Pd2Au6Al (C2/m) by PET-OMat-S (machine-learned potential) -> heat of formation -0.25 eV/atom
SnAuPd2 (P4/mmm, #123), cadmium dopant on a tin site, 1 in every 8 substituted by GGA-PBEsol -> density of states N(E) averaged over approximately E_F ± 0.4 eV 0.433 states/eV per atom
WTiHf4 (Amm2, #38) by HISS -> computed energy band gap 0.00 eV
Ca3PClI2 (P4/mmm) by r²SCAN -> elastic constant C33 79.47 GPa, elastic constant C44 16.18 GPa, polycrystalline Poisson's ratio ν (Hill average) 0.233, speed of sound (longitudinal, polycrystalline) 4.538 km/s, speed of sound (shear waves, polycrystal) 2.679 km/s, Debye temperature from elastic constants 279.9 K
LaY2Fe2Ni7 (C2) by BEEF-vdW (remark: doubtful: the average over energy may be far from the value at the Fermi level itself, and can even change the other way) -> density of states N(E) averaged over approximately E_F ± 0.4 eV 0.903 states/eV per atom
lanthanum(III) selenide (001) surface (P21/m, #11), thickness t = 8.4 Å by OFR2 -> electron affinity 2.72 eV
Ni3Ru2Cu2Mo (Pmm2, #25) by GGA-PBEsol -> compression modulus 241 GPa
PdPt2Ta (001) surface (Pmmn, #59), thickness t = 14.5 Å by OFR2 -> density of states N(E) averaged over approximately E_F ± 0.2 eV 0.469 states/eV per atom
Au4RhY5 (110) surface (P4/mmm, #123), thickness t = 9.9 Å by GGA-PBEsol -> specific surface energy 1.09 J/m^2
CuAg2 (P4/nmm, #129), lead dopant on a silver site (13-fold site), 1 in every 16 substituted by r²SCAN -> lattice constant a 2.950 Å, c 10.86 Å, avg. dopant–NN distance (13 neighbors) 2.927 Å, volumetric strain based on volume per atom 2.695 %
GaCuBe2Se4 (I-42m, #121), cobalt dopant on a copper site, 1 in every 4 substituted by DD-r2SCANH -> total spin moment m_s of the cell 2 μ_B, largest on-site spin moment 1.923 μ_B
MgO2 (Pa-3), Br substituting for O, 1 in 32 by LDA -> computed E_gap (HOMO-LUMO) 1.054 eV